Computed values

We ran GGA-PBEsol on VBaH₆ (space group R3̄, #148) and found that its crystal density is 3.690 g/cm3, its mean distance to the closest neighbouring atom is 1.859 Å, its lattice parameter along the a axis is 6.601 Å, its unit cell dimension c is 6.952 Å and its avg. 1NN shell distance (H site) is 1.751 Å. When ordered In₀.₅Al₀.₅P (space group P4̄m2, #115) (P = 2 GPa) is calculated with LDA, the average electron effective mass is 0.35 m_e. We ran GGA-PBEsol on Al₃Fe₄Mn (space group P4/mmm, #123) (+2% [001] uniaxial strain, lateral dimensions fixed) and found that its maximum local spin moment is 1.862 μB. We ran HSE on Li2NbVSe4 (space group P-6m2) (remark: doubtful: it includes the strain energy of another functional's geometry) and found that its formation enthalpy is -1.15 eV/atom. We ran PET-OMat-S+D3(BJ) (machine-learned potential) on ordered Ba₀.₃₇₅Sr₀.₆₂₅TiO₃ (space group P4/mmm, #123) (+1.5% equibiaxial strain in (110)) and found that its elastic strain energy is 5.292 meV atom⁻¹ and its average in-plane normal stress (+ tensile, − compressive) is 4.667 GPa. We ran HSE on In₃BP₄ (space group Amm2, #38) and found that its calculated direct band gap is 0.713 eV. When HgCd₆S₃Te₄ (space group R3m, #160) is calculated with r²SCAN, the formation enthalpy is -0.56 eV/atom. When In3Ag2Co2Sb3 (space group P3m1) (at 8 GPa) is calculated with vdW-DF2, the mean density of states in a window of roughly ±0.2 eV centred on EF is 0.604 states/eV per atom.